Simulation summary

[MACE-MPA-0 (machine-learned potential)] Ni-Ag compound NiAg₃ in P4/mmm, -1.5% uniaxial strain along [110]: energy relative to the unstrained structure = 0.644 meV/atom, uniaxial stress (+ tensile, − compressive) = -0.824 GPa
[r²SCAN] tungsten oxide (WO₃) in Pm3̄m, +0.8% biaxial strain in the (001) plane: energy relative to the unstrained structure = 3.490 meV/atom, mean in-plane stress σ∥ (positive = tensile) = 5.388 GPa
[CHGNet 0.3.0 (machine-learned potential)] ordered Si₀.₅Ge₂.₅N₄ in Pm, -1.2% biaxial strain in the (001) plane: energy relative to the unstrained structure = 2.345 meV/atom, mean in-plane stress σ∥ (positive = tensile) = -2.575 GPa
[GFN1-xTB (tight binding)] In₆PAs₅ in P3m1, -2.4% biaxial strain in the (0001) plane: energy relative to the unstrained structure = 8.505 meV/atom, mean in-plane stress σ∥ (positive = tensile) = -2.055 GPa